Simulation summary

bare Mo(110) surface relative to amorphous SiO2 with 4.1 OH nm⁻², initial uptake of MoCl5 after the inhibitor pentanenitrile (100 Pa; a layer with a one-molecule gap in each cell wherever it stays), precursor at 10 Pa
functional: transition-state theory on r2SCAN+rVV10 (no better than guessing on published processes)
remark: this method missed its lab check on sticking probabilities; first steps on ideal surfaces, not a film's selectivity; one patch of a glass that a learned potential made; the slab has a lower form; this approach missed its lab check on selectivity; uptake on Mo(110) may be too high; uptake on SiO2 may be too low
log10 of the uptake selectivity for Mo(110) over SiO2 (ratio of rates) at 250 °C: 1.0
log10 of the uptake selectivity for Mo(110) over SiO2 (ratio of rates) at 400 °C: 1.8
log10 of the uptake selectivity for Mo(110) over SiO2 (ratio of rates) at 550 °C: 2.2

NiSi2, B-steps, running along a close-packed direction with triangular microfacets, on the (111) surface, fluorite structure, unreconstructed, terrace ending in a whole Si-Ni-Si layer, one layer high, from the vicinal (331) surface with terraces 7.7 Å wide, lowest-energy edge termination in PBEsol at midway chemical potentials, whose least coordinated atom is Ni with 6 neighbours, stoichiometric
functional: r2SCAN+rVV10 on rescaled PBEsol geometries
remark: such dipoles came out smaller than the few measured ones
step-induced dipole moment μ per edge repeat (μ > 0 lowers the work function): -0.125 D

a-SiO2 slab with 4.1 surface OH per nm², reaction O-H* + MoO2Cl2 → O-MoO2Cl* + HCl at a full inhibitor layer of bis(dimethylamino)dimethylsilane (bound by SiMe2(NMe2)2 + H* → SiC4H12N* + C2H7N; 2.1 per nm²), 1.45 nm² cell
functional: r2SCAN+rVV10
remark: one patch of a glass that a learned potential made; the slab has a lower form
d(H–Cl) of the reacting pair at the TS: 1.44 Å
d(Mo–O) of the reacting pair at the TS: 2.03 Å
d(O–H) of the reacting pair at the TS: 1.34 Å
d(Mo–Cl) of the reacting pair at the TS: 2.92 Å

amorphous Si3N4 with 4.3 NH2 and 4.3 NH per 100 Å² of surface, reaction Ru(tmm)(CO)3 → Ru(tmm)(CO)2* + CO (Ru(tmm)(CO)3 = tricarbonyl(trimethylenemethane)ruthenium) at a full inhibitor layer of 1,2,4-triazole (bound by triazole + NH2* → C2H2N3* + NH3; 3.4 per nm²), less one molecule per cell,, 1.16 nm² cell, gas at 10 Pa
functional: transition-state theory on r2SCAN+rVV10
remark: not checked against measurements; its edge-sharing tetrahedra may be unusually reactive; one patch of a glass that a learned potential made; the slab has a lower form; with estimated vibrations
lg(r_net / s⁻¹) per site, competing pathways excluded, T = 150 °C: -15.6
lg(r_net / s⁻¹) per site, competing pathways excluded, T = 250 °C: -12.7
lg(r_net / s⁻¹) per site, competing pathways excluded, T = 350 °C: -10.7

bare copper(111), inhibitor layer of pyrrole (bound by pyrrole → C4H4N* + ½ H2), 1.48 nm² cell
functional: RPBE//r2SCAN+rVV10
remark: r2SCAN+rVV10 missed its lab check on layers' densities and losses; the full layer is unfavourable at 200 °C and 100 Pa
coverage-dependent reaction energy per added molecule (3.4 to 4 molecules per nm²): 1.39 eV
coverage-dependent reaction energy per added molecule (4 to 4.7 molecules per nm²): 1.94 eV

a-Al2O3 slab with 7.2 surface OH per nm², reaction O-H* + MoO2Br2 → O-MoO2Br* + HBr at a full inhibitor layer of aniline (bound by aniline + OH* → C6H6N* + H2O; 4.5 per nm²), less one molecule per cell,, 1.11 nm² cell, gas at 10 Pa
functional: transition-state theory on optB88-vdW//r2SCAN+rVV10
remark: not checked against measurements; from a constrained structure, not a true saddle; one patch of a glass that a learned potential made; the products lie above the transition state; the slab has a lower form; with estimated vibrations
lg(r_net / s⁻¹) per site, competing pathways excluded, T = 250 °C: -4.7
lg(r_net / s⁻¹) per site, competing pathways excluded, T = 400 °C: -3.8
lg(r_net / s⁻¹) per site, competing pathways excluded, T = 550 °C: -3.2

polar orthorhombic (Pca21) Hf0.5Zr0.5O2 with Mg on 3.12% of the cation sites and compensating vacancies on 1.56% of the O sites, (111) film at +2% biaxial strain, one quasi-random Zr16Hf15MgO63 cell, uniform polarization reversal with oxygen crossing the cation planes, through Pbcm
functional: r²SCAN
remark: not checked against measurements
switching barrier Eb: 164.8 meV per formula unit
energy of the polarization-reversed state with respect to the starting state, for a fixed dopant arrangement: -2.4 meV per formula unit
c-axis spontaneous polarization, half the polarization change on switching: 71.6 μC/cm²

interstitial H in amorphous In-Ga-Zn oxide (In:Ga:Zn = 3:1:1), charge -1, as a hydroxyl whose O is bonded to Ga at 1.90 Å, In at 2.25 Å, with the next O 2.14 Å from H
functional: r²SCAN
remark: a learned potential made the glass; this method's wavenumbers just missed their lab check
ω(O-H), harmonic stretch: 3475 cm⁻¹
O–H bond length: 0.979 Å
H Bader charge: 0.60 e

reaction Hf(NH2)2(g) + e⁻ → Hf(NH2)⁺(g) + NH2(g) + 2e⁻
functional: ωB97M-V//ωB97X-D3(BJ)
remark: not checked against measurements; the spin-orbit correction may lower a closed shell slightly too much; spin-contaminated
thermochemical onset at 0 K: 10.67 eV

gas-phase reaction SiH3(NEt2) → SiH4 + EtN=CHMe
functional: transition-state theory on r2SCAN-D4//PBE0-D3(BJ)
remark: not checked against measurements
log10 of the HPL rate constant k∞ in s⁻¹ at 200 °C: -17.5
log10 of the HPL rate constant k∞ in s⁻¹ at 300 °C: -12.1
log10 of the HPL rate constant k∞ in s⁻¹ at 400 °C: -8.3

In-Ga-Zn oxide (amorphous, 2:1:2 metal atomic ratio), O atom (bonded to 2 In and 1 Ga; 3.51 Å from the defect) at interstitial H (charge +1; as a hydroxyl; nearest metals Ga at 2.3 Å, Ga at 2.5 Å, Zn at 2.7 Å, Ga at 3.3 Å and In at 3.3 Å)
functional: r²SCAN
remark: such values missed their lab check; a learned potential made the glass; includes a lasting rearrangement of the glass
nuclear quadrupole coupling constant C_Q of ¹⁷O: 4.98 MHz
quadrupolar asymmetry: 0.20

wurtzite-structure ZnO with 25% of its cation sites occupied by Be, (0001) film at 0% biaxial strain, one quasi-random Zn36Be12O48 cell
functional: r²SCAN
remark: not checked against measurements
lattice parameter a: 3.097 Å
c: 4.989 Å

bare ruthenium(0001), reaction Hf(MeCp)2Me(OMe) → C14H19HfO* + H* (by C-H scission; Hf(MeCp)2Me(OMe) = methoxo(methyl)bis(methylcyclopentadienyl)hafnium) at a full inhibitor layer of bis(dimethylamino)dimethylsilane (bound by SiMe2(NMe2)2 → SiC6H17N2* + ½ H2; 1.9 per nm²), less one molecule per cell,, 1.57 nm² cell
functional: r2SCAN+rVV10
remark: not checked against measurements
transition-state energy relative to the separated reactants: -0.90 eV
reaction barrier from the adsorbed state: 0.53 eV
ETS(inhibited) − ETS(uninhibited), each at its best site: 1.42 eV
ΔE_rxn (separated reactants → adsorbed products): -1.71 eV

gaseous BMe, name: methylboron
functional: ωB97M-V//ωB97X-D3(BJ)
first vertical ionization energy: 8.85 eV
adiabatic IP: 8.79 eV

Rh(CH2CHCH2)(CH2CHCH)* on the Si-terminated RhSi(011) surface (MnP structure type, axes b < a < c)
functional: rev-vdW-DF2
remark: some starts fell apart, so it may be short-lived
net QTAIM charge on the adsorbate: -1.47 e
ΔΦ upon adsorption (1 adsorbate per 1.58 nm²): -0.43 eV
highest harmonic vibrational frequency of the adsorbate: 3105 cm⁻¹

amorphous In-Ga-Zn oxide (In:Ga:Zn = 5:1:6), O atom (neighbours Zn at 1.98 Å (which has 4 O), In at 2.03 Å (4 O), In at 2.31 Å (7 O), In at 2.35 Å (6 O)), defect-free, quenched sample 2, 1 eV broadening, energy scale calibrated to ZnO's measured peak
functional: r2SCAN with half a core hole
remark: such values missed their lab check; a learned potential made the glass
O K-edge onset energy (σ = 0.25 Mb): 530.62 eV
center of mass of the O K-edge XAS spectrum between 528 and 548 eV: 538.57 eV
O K-edge NEXAFS peak position (1st of 4): 533.3 eV
energy of the 2nd of 4 maxima in the oxygen K-edge X-ray absorption spectrum: 538.7 eV
O K-edge photoabsorption peak location (no. 3 of 4): 541.7 eV
X-ray absorption peak energy Ep (O K edge, 4th of 4 peaks): 545.7 eV

alpha-GeSe, Sb(Ge)
functional: HSE06
d_min(Sb–Se), q = +1: 2.61 Å
Δr(Sb) from the lattice site, q = +1: 0.03 Å
d_min(Sb–Se), q = -1: 2.61 Å
Δr(Sb) from the lattice site, q = -1: 0.94 Å

C15 Al2Ca in Fd-3m, (110) top surface, current along [1-10], single crystal with fully diffuse surfaces
functional: r2SCAN + a Boltzmann size-effect model
remark: not checked against measurements; its bulk resistivity comes from a calculation that missed its lab check
electrical resistivity at T = 295 K for a square cross-section interconnect line with 5 nm width: 25.6 μΩ·cm
electrical resistivity at T = 295 K for a square cross-section interconnect line with 10 nm width: 18.5 μΩ·cm
electrical resistivity at T = 295 K for a square cross-section interconnect line with 20 nm width: 14.4 μΩ·cm

Al3Ru2 in I4/mmm, no. 139, site-exchange disorder, long-range order parameter 0.90, where 1 is ordered and 0 random
functional: r2SCAN on PBEsol geometries
remark: run without spin, though such a defect may be magnetic
rough proportion of the projected density of states (PDOS) at the Fermi energy due to aluminum: 7 %
rough proportion of the projected density of states (PDOS) at the Fermi energy due to ruthenium: 93 %

hydrogen interstitial (H_i) in amorphous In-Zn oxide with In:Zn = 1:2, 156-atom sample no. 6
functional: HSE06
remark: a learned potential made the glass; not checked against measurements; the RPA puts such levels lower in energy
E_CBM − ε(+1/-1) for the lowest-energy site at each q (hydride only at q = -1): -0.95 eV
depth of the thermodynamic transition level ε(+1/-1) below the CBM, using the most stable site for each charge: -0.90 eV

gaseous Hf(NEt2)3, name: tris(diethylamido)hafnium
functional: ωB97M-V//ωB97X-D3(BJ)
Hf 5d AO contribution to the ionized MO (vertical ionization): 51 %
Hf 6s AO contribution to the ionized MO (vertical ionization): 32 %
fraction of the vertically ionized orbital outside the occupied free-atom shells: 8 %
root-mean-square radius of the orbital emptied on vertical ionisation: 1.8 Å

Rh in Fm-3m, interstitial B, most stable site, B next to 6 Rh
functional: r²SCAN
remark: rough, from a coarse k-mesh
relaxation volume: 9.0 Å^3

H-covered Si(001)-2×1, reaction GeCl2(g) + H* → GeHCl2* (insertion in a surface bond) at a surface Ge atom next to Si, 2.36 nm² cell
functional: r2SCAN+rVV10
vibrational zero-point contribution to the energy barrier from the adsorbed state: -0.02 eV
ΔZPE (separated reactants → transition state): -0.01 eV
zero-point energy correction to the adsorption energy before reaction: 0.01 eV
zero-point correction to the reaction energy (from the separated reactants to the product): 0.05 eV

Si(CH3)(NH2)2–NHSiH3 + H2O (aqueous Si–N cleavage assisted by H3PO4, SiCN cluster model), 3 further explicit waters, etchant at 1 mol/L, associative path
functional: LC-ωPBE-D3(BJ)/SMD//B3LYP-D4
remark: this method missed its lab check; probably overstates the barrier, as another protonated group would leave first; ωB97M-V's Si-N barriers are far below those from measured etch rates
Gibbs energy of activation at 25 °C taken as the largest increase from the reactants or any preceding minimum: 45.6 kJ mol⁻¹
log10 of the pseudo-first-order Eyring rate constant per bond in s⁻¹ at 25 °C and 1 mol/L etchant: 4.8